DFT results

1. Cs2C2O4 in P21/c, (021) surface: r²SCAN+rVV10 surface energy σ 0.32 J/m2
2. AlRe2Mg in #99: PBEsol shear modulus G 108 GPa, Young's modulus 262 GPa